Simulation summary

## amorphous InGaZnO4 (cooled at 270 K/ps), O atom (of a hydroxyl; neighbours Ga at 1.94 Å (which has 5 O), Zn at 2.05 Å (5 O); H at 0.967 Å; 0.97 Å from the defect) at interstitial H (charge -1; as a hydroxyl; nearest metals Zn at 2.4 Å, Ga at 2.4 Å, Ga at 2.8 Å, Ga at 3.4 Å and Ga at 3.6 Å)
LAK ΔSCF on r2SCAN geometries results
remark: a learned potential made the glass; metals trap two of the electrons, and in HSE06 such forms are almost never as stable as charge +1; includes a lasting rearrangement of the glass; without the cell's charged background, about 0.2 eV higher per unit of positive charge
O 1s BE shift vs. mean O BE of the defect-free film: 1.11 eV